Calculated properties

| Compound | Functional | ΔE of the hop [eV] |
|---|---|---|
| P hopping along Si³⁺-O-Si³⁺ at a Si(110)/SiO2 interface, model C (across 19: Si-O-Si 138°) | HSE06 (CP2K, on relaxed structures, arrangements: 3) | 0.130 |
| As hopping along Si⁰-Si¹⁺-O at a Si(110)/SiO2 interface, model B (entry 29: Si-Si 2.41 Å, Si-O-Si 133°) at -1.2% strain | DFT-HSE06 | -0.250 |
| Si⁰→Si²⁺→O migration step of Ge in the Si(110)/SiO2 interface structure (entry 12 of model A, with Si–Si = 2.35 Å and ∠(Si–O–Si) = 137°) | HSE06 (VASP, on relaxed structures, cutoff ev: 550, fock grid: Normal, force limit: 0.02, mesh: 3) | -0.02 |